{"compound": "orthorhombic niobium molybdenum selenide (NbMoSe4)", "space_group": "Pmmn", "system": "2D slab, 1-layer-thick film", "method": "PBE+D3(BJ)", "mean nearest-neighbour distance [Å]": 2.555, "separation of the outermost nuclei along the surface normal [Å]": 3.386, "cell parameter a [Å]": 3.364, "unit-cell parameter b [Å]": 5.830}
{"compound": "cubic titanium(110) surface", "space_group": "Fm-3m", "system": "17.2 Å thick film", "method": "PBEsol", "mean nearest-neighbour distance [Å]": 2.806, "film thickness measured between the outermost atomic centers [Å]": 15.52, "smallest interatomic separation [Å]": 2.730}